DFT results

Crystal  Symmetry  Functional  Result
(110) Sn5S6 surface  #12  r2SCAN+rVV10  surface energy per unit area 0.25 J/m^2
TiMo2Si6  #21  r²SCAN  shear modulus 156 GPa; modulus of elasticity 370 GPa
ordered HgSe0.5S0.5  #115  r²SCAN  D_calc 7.66 g/cm³; energy relative to the most stable decomposition products 23 meV/atom; atomization energy per atom 1.83 eV/atom; total DOS at the Fermi energy 0.01 per eV per atom
Nd5Pt2Bi  #140  r²SCAN  V/N 28.7 Å3/atom